First-principles data

AgSiTeO6 in C2/c
functional: r²SCAN
Ag 4d orbital occupancy per atom: 9.4
normalized first moment of the occupied Ag 4d projected density of states about the VBM: -2.53 eV
Si 3p orbital occupancy per atom: 0.8
normalized first moment of the occupied Si 3p projected density of states about the VBM: -5.48 eV
Te 5s orbital occupancy per atom: 0.8
normalized first moment of the occupied Te 5s projected density of states about the VBM: -10.32 eV